r²SCAN+rVV10 gives Rh 5-mer on Si(111) with a complete CH3 termination of one CH3 on every top Si atom (most stable horizontal arrangement) (remark: an atom lies within the surface; the lowest form lies wholly beneath the top layer; the flat form isn't level) a minimum intra-cluster Rh-Rh bond length of 2.75 Å, a shortest interatomic distance to Si in the surface of 2.28 Å, a net spin magnetisation of the cluster by Hirshfeld partitioning of 0.0 μB and a cluster adhesion energy referenced to the unrelaxed gas-phase cluster in its supported shape (positive means bound) of 20.58 eV.
r²SCAN+rVV10 gives an adsorbed 4-atom Rh cluster on the clean hexagonal La2O3 (0001) facet (most stable horizontal arrangement) a minimum intra-cluster Rh-Rh bond length of 2.50 Å, a shortest interatomic distance to O in the surface of 2.03 Å, a Bader charge transfer from the cluster to the support (positive when the cluster loses electrons) of -0.05 e, a net spin magnetisation of the cluster by Hirshfeld partitioning of 5.6 μB and a cluster adhesion energy referenced to the unrelaxed gas-phase cluster in its supported shape (positive means bound) of 5.57 eV.